{"formula": "cubic lithium hexafluoroantimonate (LiSbF6)", "sg": "Fm-3m", "xc": "HSE06", "calculated band-gap energy [eV]": 7.46}
{"formula": "tetragonal Sn2InAu2Ag", "sg": "P-4m2", "xc": "SevenNet-0 (machine-learned potential)", "ΔE_f [eV per atom]": -0.16}
{"formula": "tetragonal Ir2FeNb", "sg": "P4/mmm", "xc": "r²SCAN", "remark": "doubtful", "volume [Å³/atom]": 14.5}
{"formula": "W4Ge3Si5", "sg": "Cm", "case": "+2.4% biaxial strain in the (010) plane", "xc": "PET-MAD-S 1.6 (machine-learned potential)", "ΔE vs. the undeformed cell [meV per atom]": 22.52, "mean in-plane stress σ_∥ (positive = tensile) [GPa]": 10.42}